| compound | space group | theory | result |
|---|---|---|---|
| NaCu2AsSe4 | I-42m | r²SCAN | normalized first moment of the occupied Se 4p projected density of states about the VBM -3.24 eV |
| LaPt2CuGa2 | Cmmm | r²SCAN | minimum copper–gallium bond distance d_min 2.49 Å; minimum platinum–gallium bond distance d_min 2.59 Å; minimum lanthanum–gallium bond distance d_min 3.20 Å |
| Ti2MnPt9 | P4/mmm | r²SCAN | resistivity × MFP, worst axis 19.4 ×10⁻¹⁶ Ω m² |
| Sr2Au3Al | Fmmm | r²SCAN | theoretical bandgap 0.00 eV |